| Crystal | Case | Functional | Remark | Result |
|---|---|---|---|---|
| amorphous gallium zinc oxide with an atomic Ga:Zn ratio of 1:2 | O atom (bonded to 1 Ga and 3 Zn; 3.23 Å from the defect) at an O vacancy (charge +2; the missing O was bonded to 1 Ga and 3 Zn; nearest metals Zn at 2.3 Å, Zn at 2.8 Å, Zn at 3.3 Å, Zn at 3.3 Å and Zn at 3.6 Å) | r2SCAN meta-GGA | such values missed their lab check; a learned potential made the glass; includes a lasting rearrangement of the glass | quadrupole coupling C_Q of ¹⁷O 2.64 MHz; field-gradient asymmetry η 0.51 |
| amorphous indium gallium oxide with an atomic In:Ga ratio of 1:5 | O atom (bonded to 3 Ga; 3.64 Å from the defect) at an O vacancy (charge 0; the missing O was bonded to 4 Ga; nearest metals Ga at 1.5 Å, Ga at 2.0 Å, Ga at 2.3 Å, Ga at 2.4 Å and Ga at 3.3 Å) | HSE06 on r²SCAN geometries | such values missed their lab check; a learned potential made the glass | quadrupole coupling C_Q of ¹⁷O 4.39 MHz |
| non-crystalline In–Ga–Zn oxide with [In]:[Ga]:[Zn] = 1:2:1 | O atom (bonded to 3 In; 2.96 Å from the defect) at an O vacancy holding two H (charge +2; as one H on metal and a hydroxyl; the missing O was bonded to 1 In, 1 Ga and 1 Zn; nearest metals Zn at 1.9 Å, Ga at 2.1 Å, In at 2.9 Å, Ga at 3.3 Å and Ga at 3.3 Å) | LAK on r²SCAN geometries | such values missed their lab check; a learned potential made the glass | quadrupole coupling C_Q of ¹⁷O 4.62 MHz |
| amorphous gallium zinc oxide with an atomic Ga:Zn ratio of 5:1 | O atom (bonded to 2 Ga and 1 Zn; 2.77 Å from the defect) at an O vacancy with one H 2.4 Å away (charge -1; as H on metal; the missing O was bonded to 3 Ga; the metals nearest to the vacant site are Ga at 1.5 Å, Ga at 1.7 Å, Ga at 2.1 Å, Ga at 3.1 Å and Zn at 3.4 Å) | LAK on r²SCAN geometries | such values missed their lab check; a learned potential made the glass; metals trap two of the electrons | quadrupole coupling C_Q of ¹⁷O 5.04 MHz |
| amorphous In-Ga-Zn oxide (In:Ga:Zn = 1:3:2) | O atom (bonded to 2 Ga and 1 Zn; 3.91 Å from the defect) at interstitial H (charge -1; as a hydroxyl; nearest metals Ga at 2.5 Å, Zn at 2.5 Å, Zn at 2.6 Å, Ga at 2.7 Å and In at 2.9 Å) | LAK on r²SCAN geometries | such values missed their lab check; a learned potential made the glass; metals trap two of the electrons, and in HSE06 such forms are almost never as stable as charge +1; includes a lasting rearrangement of the glass | quadrupole coupling C_Q of ¹⁷O 4.32 MHz |
| non-crystalline In–Ga–Zn oxide with [In]:[Ga]:[Zn] = 1:4:1 | O atom (bonded to 1 In and 2 Ga; 2.36 Å from the defect) at an O vacancy (charge 0; the missing O was bonded to 2 Ga and 1 Zn; nearest metals Ga at 1.5 Å, Ga at 1.6 Å, Zn at 2.7 Å, Ga at 3.0 Å and Ga at 3.5 Å) | HSE06 on r²SCAN geometries | such values missed their lab check; a learned potential made the glass | quadrupole coupling C_Q of ¹⁷O 5.61 MHz |
| non-crystalline In–Ga–Zn oxide with [In]:[Ga]:[Zn] = 2:3:1 | O atom (bonded to 2 In, 1 Ga and 1 Zn; 3.82 Å from the defect) at interstitial H (charge -1; as a hydroxyl; nearest metals Ga at 2.3 Å, Ga at 2.4 Å, In at 2.7 Å, In at 2.8 Å and In at 3.0 Å) | r2SCAN meta-GGA | such values missed their lab check; a learned potential made the glass; metals trap two of the electrons, and in HSE06 such forms are almost never as stable as charge +1; includes a lasting rearrangement of the glass | quadrupole coupling C_Q of ¹⁷O -3.82 MHz; field-gradient asymmetry η 0.61 |
| amorphous indium zinc oxide with an atomic In:Zn ratio of 5:1 | O atom (bonded to 1 In and 3 Zn; 3.26 Å from the defect) at an O vacancy with one H 2.3 Å away (charge -1; as H on metal; the missing O was bonded to 1 In and 2 Zn; the metals nearest to the vacant site are Zn at 1.5 Å, Zn at 1.6 Å, In at 1.8 Å, In at 3.0 Å and In at 3.7 Å) | r2SCAN meta-GGA | such values missed their lab check; a learned potential made the glass; it may ionize in a larger cell; metals trap two of the electrons, and in HSE06 such forms are almost never as stable as charge +1 | quadrupole coupling C_Q of ¹⁷O 3.17 MHz; field-gradient asymmetry η 0.25 |
| amorphous gallium zinc oxide with an atomic Ga:Zn ratio of 2:1 | O atom (bonded to 2 Ga and 1 Zn; 3.14 Å from the defect) at an O vacancy holding one H (charge -1; as H on metal; the missing O was bonded to 2 Ga and 1 Zn; nearest metals Ga at 1.7 Å, Zn at 2.0 Å, Ga at 2.5 Å, Zn at 3.0 Å and Ga at 3.1 Å) | r2SCAN meta-GGA | such values missed their lab check; a learned potential made the glass; metals trap two of the electrons | quadrupole coupling C_Q of ¹⁷O 5.43 MHz; field-gradient asymmetry η 0.72 |
| amorphous Ga2O3 | O atom (bonded to 3 Ga; 2.42 Å from the defect) at an O vacancy (charge +2; the missing O was bonded to 4 Ga; nearest metals Ga at 2.0 Å, Ga at 2.1 Å, Ga at 2.5 Å, Ga at 2.7 Å and Ga at 3.1 Å) | r2SCAN meta-GGA | such values missed their lab check; a learned potential made the glass | quadrupole coupling C_Q of ¹⁷O 6.05 MHz; field-gradient asymmetry η 0.72 |
| non-crystalline In–Ga–Zn oxide with [In]:[Ga]:[Zn] = 2:1:3 | O atom (bonded to 1 In and 2 Ga; 2.53 Å from the defect) at an O vacancy holding two H (charge 0; as two H on metals; the missing O was bonded to 3 In and 1 Zn; nearest metals In at 2.0 Å, In at 2.1 Å, Zn at 2.5 Å, In at 2.6 Å and Zn at 3.2 Å) | r2SCAN meta-GGA | such values missed their lab check; a learned potential made the glass | quadrupole coupling C_Q of ¹⁷O 6.12 MHz; field-gradient asymmetry η 0.23 |
| amorphous In-Ga-Zn oxide (In:Ga:Zn = 1:3:6) | O atom (bonded to 2 Ga and 1 Zn; 2.42 Å from the defect) at interstitial H (charge -1; as H on metal; nearest metals Zn at 1.7 Å, Ga at 1.9 Å, Ga at 2.8 Å, In at 2.8 Å and Zn at 2.9 Å) | LAK on r²SCAN geometries | such values missed their lab check; a learned potential made the glass; usually not the lowest form at this charge | quadrupole coupling C_Q of ¹⁷O 3.59 MHz |
| amorphous indium gallium oxide with an atomic In:Ga ratio of 1:2 | O atom (bonded to 1 In and 2 Ga at 1.84 to 2.13 Å), defect-free quenched configuration #3 | r²SCAN with semicore states | such values missed their lab check; a learned potential made the glass | quadrupole coupling C_Q of ¹⁷O 5.55 MHz |
| amorphous In-Ga-Zn oxide (In:Ga:Zn = 3:2:1) | O atom (bonded to 2 In, 1 Ga and 1 Zn; to 1 In, 1 Ga and 1 Zn without the defect; 3.93 Å from the defect) at an O vacancy with one H 2.3 Å away (charge -1; as H on metal; the missing O was bonded to 2 In and 2 Ga; the metals nearest to the vacant site are In at 1.8 Å, Ga at 2.2 Å, In at 2.4 Å, Ga at 2.4 Å and In at 2.8 Å) | LAK on r²SCAN geometries | such values missed their lab check; a learned potential made the glass; metals trap two of the electrons, and in HSE06 such forms are almost never as stable as charge +1 | quadrupole coupling C_Q of ¹⁷O -2.33 MHz |
| non-crystalline In–Ga–Zn oxide with [In]:[Ga]:[Zn] = 5:1:6 | O atom (bonded to 1 In, 1 Ga and 2 Zn; 2.92 Å from the defect) at an O vacancy (charge 0; the missing O was bonded to 2 In and 2 Zn; nearest metals In at 1.8 Å, In at 1.9 Å, Zn at 2.0 Å, Zn at 2.6 Å and Ga at 3.7 Å) | HSE06 on r²SCAN geometries | such values missed their lab check; a learned potential made the glass | quadrupole coupling C_Q of ¹⁷O -3.70 MHz |
| amorphous indium zinc oxide with an atomic In:Zn ratio of 1:5 | O atom (bonded to 4 Zn; 1.57 Å from the defect) at interstitial H (charge +1; as a hydroxyl; nearest metals Zn at 2.2 Å, Zn at 2.3 Å, Zn at 2.4 Å, Zn at 2.5 Å and Zn at 2.6 Å) | r2SCAN meta-GGA | such values missed their lab check; a learned potential made the glass | quadrupole coupling C_Q of ¹⁷O 1.50 MHz; field-gradient asymmetry η 0.44 |